Simulation summary

YSc$_{3}$InN$_{5}$ [Imm2], (0 1 0) surface, film 6.9 angstroms in thickness / optB88-vdW / electron affinity 3.2 eV
ZrSiO$_{4}$ (zirconium orthosilicate), (110) slab, ≈9-Å-thick layer / DFT (LDA) / electron affinity 3.9 eV
beta-germanium(IV) nitride, (0001) surface, film 6.2 angstroms in thickness / DFT-PBEsol / electron affinity 5.0 eV
ZrO$_{2}$ (zirconium oxide) [Pca2$_{1}$], (1 0 0) surface, film 5.2 angstroms in thickness / DFT-PBE / electron affinity 3.4 eV; vs experiment: ZrO2 (phase not stated): electron affinity 2.5 eV
Pb2TiSnO6 [Amm2], (010) surface, 4.0 Å film / DFT-PBE / electron affinity 3.7 eV
AgAlTe$_{2}$ (silver aluminium telluride) [R-3m], (11-20) surface, film 4.1 angstroms in thickness / DFT-r2SCAN / electron affinity 3.3 eV
SnGe3S5Se3, sheet / DFT-PBEsol (remark: doubtful) / electron affinity 5.6 eV
periclase (magnesia), (1 1 0) surface, film 19.3 angstroms in thickness / DFT-PBEsol / electron affinity 2.5 eV; vs experiment: MgO (Fm-3m): electron affinity 1.2 eV
Cu4OSe [P-43m], (110) surface, 6.6 Å film / DFT-PBE / electron affinity 4.5 eV
A-gadolinium(III) oxide, (0001) surface, film 17.9 angstroms in thickness / DFT-PBE / electron affinity 2.9 eV; vs experiment: Gd2O3 (Ia-3): electron affinity 2.5 eV
MoSeTe, neutral tellurium vacancy (V$_{Te}$) in a sheet, 36 atoms/cell / DFT (LDA) (remark: doubtful) / electron affinity 4.6 eV
Y2O3 [R-3c], (0001) surface, 14.9 Å film / DFT (LDA) / electron affinity 1.3 eV; vs experiment: Y2O3 (Ia-3): electron affinity 1.84 eV
SnSiO$_{4}$ [Cmmm], (0 1 0) surface, film 9.7 angstroms in thickness / PBE0@PBE / electron affinity 4.9 eV
alpha-cristobalite GeO2 [P41212], (001) surface, 12.6 Å film / DFT (LDA) / electron affinity 6.1 eV
MgZnO2 [Pmc21], (010) surface, 16.8 Å film / HSE06@PBE / electron affinity 3.2 eV
α-molybdic oxide, atomically thin sheet, 1L nanosheet / HSE06@PBE / electron affinity 6.3 eV; vs experiment: MoO3 (Pnma): electron affinity 6.4 eV
SnGeH, atomically thin sheet, H → F in the outermost H layer / DFT (LDA) / electron affinity 7.1 eV
2H-tungsten telluride, atomically thin sheet, 3 ML / rVV10 / electron affinity 3.8 eV
galena (PbS) [Fm-3m], (001) surface, 18.0 Å film / DFT-PBE / electron affinity 3.4 eV; vs experiment: PbS (Fm-3m): electron affinity 4.6 eV (300 K)
HfWO$_{4}$ [P2$_{1}$/c], (0 0 1) surface, film 10.2 angstroms in thickness / DFT-PBE / electron affinity 3.6 eV
BaCuGaP$_{2}$ [I-4m2], (1 0 0) surface, film 7.9 angstroms in thickness / vdW-DF-cx / electron affinity 3.5 eV
GeTiO$_{3}$ [R-3], atomically thin sheet, 1L nanosheet / rev-vdW-DF2 / electron affinity 4.1 eV
CdGeAs$_{2}$ (cadmium germanium diarsenide), (110) slab, about 8 Å thick, orientation given in the ordered crystal's axes, with bismuth in place of the outermost arsenic / revPBE / electron affinity 3.9 eV
wurtzite aluminium antimonide, (11-20) surface, film 8.7 angstroms in thickness / DFT-r2SCAN / electron affinity 3.8 eV; vs experiment: AlSb (zincblende, F-43m): electron affinity 3.65 eV
WIrO$_{4}$ [P-42$_{1}$m], (1 0 0) surface, film 9.2 angstroms in thickness / DFT (LDA) / electron affinity 5.5 eV
rhombohedral BiAlO$_{3}$, (11-20) surface, film 8.0 angstroms in thickness / DFT-PBEsol / electron affinity 3.6 eV
GaAl$_{2}$PAs$_{2}$ [I-4m2], (1 0 0) surface, film 6.0 angstroms in thickness / DFT-PBE / electron affinity 5.0 eV
InGaAlAs$_{3}$ [P3m1], (11-20) surface, film 4.1 angstroms in thickness / DFT-PBE / electron affinity 3.5 eV
Hf$_{2}$Se$_{3}$S, atomically thin sheet / TPSS / electron affinity 5.1 eV
InGaAlN$_{3}$ [P2$_{1}$], (0 0 1) surface, film 9.8 angstroms in thickness / DFT-PBEsol / electron affinity 4.5 eV
GeSi$_{3}$H, atomically thin sheet, H → Br in the outermost H layer / HSE06@PBE / electron affinity 4.5 eV
HfSiC2, (11-20) film, about 10 Å thick (on the ordered crystal's own axes), with V for the outermost Hf / DFT-r2SCAN / electron affinity 4.2 eV